Computed values

Calculations on TlCdScTe3 [P21/m] with r²SCAN+rVV10 yield a Sc quadrupolar coupling constant C<sub>Q</sub> (absolute value) of 5.56 MHz and a highest NQR transition frequency for Sc of 1.19 MHz.
With DFT-r2SCAN, we obtain for MgHf2Rh3 [P4/mmm] a nearest-neighbour Hf–Rh distance of 2.72 Å and a nearest-neighbour Mg–Rh distance of 2.81 Å.
With r²SCAN+rVV10, we obtain for tetragonal CdKRbCl<sub>4</sub> [I4mm] a mean net atomic charge of Rb from Bader analysis of 0.88 e, a mean net atomic charge of K from Bader analysis of 0.89 e, a mean net atomic charge of Cd from Bader analysis of 1.22 e and a mean net atomic charge of Cl from Bader analysis of -0.75 e.
With DFT-r2SCAN, we obtain for orthorhombic RhMg<sub>2</sub>Sc [Cmcm] an ε′(633 nm) of -3.9 and an imaginary permittivity ε″ at 633 nm of 13.
Calculations on trigonal TcCuTlF<sub>6</sub> [P312] with r²SCAN shifted to the HSE06 gap yield a n(E ⊥ c) at 589 nm of 1.00 and a refractive index n<sub>c</sub> at 589 nm of 1.52.
With DFT-r2SCAN, we obtain for tetragonal Pt<sub>5</sub>Ni [P4/mmm] a nearest-neighbour Ni–Pt distance of 2.60 Å and a nearest-neighbour spacing d(Pt–Pt) of 2.76 Å.
With r²SCAN+rVV10, we obtain for C13H32Br2N2O2 [P1] an electron band mass of 0.80 m_0.
With DFT-r2SCAN, we obtain for BaMgAg2In2 [P-3m1] a volume-normalised absorption cross-section of a small spherical particle in water over 400–700 nm of 18 μm²/μm³ and a volume-normalised absorption cross-section of a small spherical particle in water over 700–1350 nm of 5.6 μm²/μm³.